Computed values

formula, symmetry, system, method, remark, result
orthorhombic Sc5TiIn6 (001) surface, "Immm, No. 71", thickness t = 13.3 Å, SOGGA, doubtful: it includes the strain energy of another functional's geometry, surface energy σ 1.15 J/m^2
orthorhombic SnGeO4, "Cmmm, No. 65", "Se at the O position (Se_O) (next to 2 Ge and 1 Sn), site fraction 1/16", r2SCAN+D3(BJ), doubtful: it includes the strain energy of another functional's geometry, substitutional energy 5.44 eV
GaB4P5, R3m, "neutral Li interstitial, 30-atom cell", LDA, -, DOS within ~0.4 eV of EF 0.144 states/eV per atom
orthorhombic Rb3TaSe2Po2 (110) surface, "Fmm2, No. 42", thickness t = 17.0 Å, r2SCAN, -, computed Eg^dir 1.816 eV
rhombohedral Ca4AuAg2In, "R-3m, No. 166", -, SG4, -, DOS within ~0.4 eV of EF 0.600 states/eV per atom
GaNbO4, C2/m, "Zn substituting for Ga, 25% Zn", r2SCAN+rVV10, -, computed largest gap near EF 3.473 eV; computed E_LUMO − E_HOMO 0.302 eV
monoclinic In3GaAl2AsP5, "Cm, No. 8", -, PET-OMAD-S (machine-learned potential), -, "polycrystalline longitudinal elastic wave velocity vl 5.247 km/s; speed of sound (shear waves, polycrystal) 2.840 km/s; Debye temperature from elastic constants 331.1 K"
hexagonal Ti5Sn3, "P63/mcm, No. 193", -, r2SCAN, -, DOS within ~0.4 eV of EF 0.830 states/eV per atom